Calculated properties

| Crystal | Functional | Remark | Result |
|---|---|---|---|
| Si0.37B0.34Y0.29O1.69 glass | r2SCAN+rVV10 | a learned potential made the glass | density 3.260 g/cm³; Young's modulus 72.7 GPa; mean coordination of the cations 4.53; mean bond length 1.874 Å; formation energy -3.09 eV/atom |
| Te0.65Sb0.19As0.09Se0.07 glass | r2SCAN+rVV10 | a learned potential made the glass | density 5.678 g/cm³; Young's modulus 19.5 GPa; mean coordination 2.49; mean bond length 2.812 Å; formation energy 0.0420 eV/atom |